First-principles data

interstitial-type Ga defect near the boundary of non-crystalline Al2O3 on non-crystalline InGaZn4O7, depth 1.0 Å in amorphous InGaZn4O7 measured from interface 1, bonds to 5 O in the +3 charge state and to 3 O and 1 Zn in the +1 state | HSE06 (remark: one site in one model; a metastable level; includes a wider rearrangement of the stack; the defect moves or rebonds away from this site; this method missed its lab check) | vertical level above valence band of amorphous InGaZn4O7 (charge +1 to +2) 0.79 eV | relaxation energy after the vertical transition (charge +1 to +2) 1.26 eV | mass-weighted displacement ΔQ between the charge states (+2/+1) 4.2 amu^½ Å